Computed values

crystal	symmetry	system	functional	remark	result
CsTlCu2Br3Cl	#1	-2.4% biaxial strain in the (001) plane	PET-MAD-S 1.6+D3(BJ) (machine-learned potential)	-	volume per atom 31.6 Å3/atom
InAl2N3	P3m1	+1% uniaxial strain along [0001]	DFT-PBEsol	-	lowest zone-center optical phonon frequency (negative if imaginary) 106.0 1/cm; average lattice thermal conductivity at 300 K 75.91 W/(m·K); lattice contribution to the thermal conductivity normal to the c axis at 300 K 93.91 W/(m·K); phonon thermal conductivity along the c-axis at 300 K 39.91 W/(m·K); average lattice thermal conductivity of the isotopically pure crystal at 300 K 76.34 W/(m·K)
Y4Se5S	#2	-	DFT-r2SCAN	-	maximum zone-centre phonon frequency ω_max of the modelled cell 260.0 1/cm; ΔE_mix vs. C2/c Y2Se3 and C2/c Y2S3 10.09 meV/atom
TiNbGa2	#123	-	DFT (LDA)	-	DOS within ~0.2 eV of EF 0.521 states/eV per atom; mean Fermi speed 4.970 10⁵ m/s
IrAg7	Fm-3m	-	r²SCAN+rVV10	-	volume per atom 16.4 Å3/atom
Sr2CaSnTe4	#10	-	DFT-r2SCAN	doubtful	electron effective mass m* 0.39 m₀
ScInN2	#38	-	optB88-vdW	doubtful: it includes the strain energy of another functional's geometry	E_f -1.00 eV per atom
NiCuAl2	#187	-	DFT-r2SCAN	-	electrical resistivity at 300 K 8.1 μΩ·cm
HgCd2S2Se	#160	-	DFT-r2SCAN	without LO-TO splitting	ω_max(Γ) 281 1/cm
GaAl2P3	#156	+2% uniaxial strain along [0001]	DFT-PBEsol	without LO-TO splitting	ω_max(Γ) 432 1/cm
HfPt2Se5Te	#156	-2.4% biaxial strain in the (0001) plane, other dimensions held	HSE06+D3(BJ)	-	computed VBM–CBM gap 0.20 eV
MgYCu2	#225	-	PET-OMAD-S (machine-learned potential)	-	B0 73 GPa
CuGePO	#160	-	DFT-r2SCAN	without LO-TO splitting	ω_max(Γ) 682 1/cm
GeSiO4	Cmmm	-	DFT-r2SCAN	-	isotropic shear modulus μ (Hill approximation) 182.3 GPa; VRH Young's modulus 449.7 GPa; isotropic Poisson ratio (VRH) 0.234; polycrystalline longitudinal sound velocity 9.917 km s⁻¹; transverse wave speed cT in a polycrystalline solid 5.847 km s⁻¹
AlSbAs2	#8	-	DFT-PBEsol	-	mean bond length between the Al site and its 5 nearest neighbours 2.586 Å
Zr2Ir3Cd2	#166	-	PET-OMat-S (machine-learned potential)	-	volume per atom 19.3 Å3/atom